Calculated properties

According to DFT-PBEsol, Hf3SiO8 (P2/m) (at 8 GPa) has a lattice parameter along the a axis of 4.586 Å, a b of 3.091 Å, a lattice parameter c of 9.271 Å, a density of 8.740 g/cc, a mean nearest-neighbour distance of 1.932 Å and a d_min(O–first shell) of 1.704 Å. According to MACE-MPA-0 (machine-learned potential), orthorhombic Hf₂PbS₆Sr (Amm2) has a Voigt–Reuss–Hill shear modulus of 26.37 GPa, a VRH Young's modulus of 67.88 GPa, a Voigt-Reuss-Hill Poisson ratio ν_VRH of 0.287, a longitudinal sound velocity v_l (polycrystalline) of 3.873 km s⁻¹, an isotropic aggregate V_S of 2.116 km s⁻¹ and a θ_D from elastic constants of 244.2 K.